Simulation summary

[r2SCAN0] Ga1 In1 Mg1 S1 Se2 Te1 [P1, No. 1]: theoretical band gap = 3.17 eV
[HSE06] Hf1 Ir5 Sn4 [P4/mmm, No. 123] (remark: doubtful: it includes the strain energy of another functional's geometry): heat of formation = -0.29 eV/atom
[PBEsol] Ti2Ag [Cmmm]: magnetic moment = 0.23 μ_B/atom
[HSE06+D3(BJ)] C6H4IN3 [Fdd2, No. 43]: theoretical lowest direct band-gap energy E_dir = 4.024 eV, hole conductivity effective mass (directional harmonic mean) = 1.876 m0